Computed values

r2SCAN+rVV10 gives calcium- and silicon-codoped wurtzite GaN, with 16.7% and 16.7% of cation sites occupied, respectively ((0001) film, -2% epitaxial strain, one Ga32Ca8Si8N48 SQS supercell) a density of 5.201 g/cm³, an effective polar phonon frequency (perpendicular to c) of 542 cm-1 and an effective polar phonon frequency (along c) of 492 cm-1.